Computed values

Ba3Pd2Pt7 [R-3m]; r2SCAN; ρλ along the worst axis: 92.3 ×10⁻¹⁶ Ω m²
CrMgSi2O6 [C2/c]; r2SCAN+U; electron DOS effective mass: 5.2 m0; conduction band effective density of states N_c at 300 K: 3e+20 per cm³; energy of the next same-spin conduction band above the lowest conduction band: 0.96 eV; effective hole mass for density of states calculations: 24 m0; hole effective density of states (Nv) at 300 K: 3e+21 per cm³; energy offset ΔE to the next same-spin valence band: 0.69 eV